* WMoIr3Co3 (space group P-6m2), palladium-for-cobalt substitution (Pd_Co), 1 in 9: r2SCAN lattice parameter along the a axis 5.384 Å, lattice constant c 4.283 Å, average bond length at the dopant site (12 nearest neighbors) 2.703 Å, change in cell volume per atom 1.283 %
* Zr4AuAs (space group P4/mcc), scandium-for-zirconium substitution (Sc_Zr), 1 in 16: r2SCAN lattice parameter along the a axis 6.656 Å, lattice constant c 5.555 Å, average bond length at the dopant site (5 nearest neighbors) 2.874 Å, change in cell volume per atom 0.050 %
* Ca5S4Se (space group C2/m): HSE06 lattice parameter along the a axis 13.49 Å, lattice constant b 4.065 Å, lattice constant c 9.964 Å, density 2.848 g/cm³, avg. NN distance rNN 2.848 Å, ∠(a, c) of the conventional cell 119.5 °
* β-tantalum heminitride: r2SCAN lattice parameter along the a axis 5.290 Å, lattice constant c 4.932 Å [measured: a = 5.285, c = 4.919 Å (β)]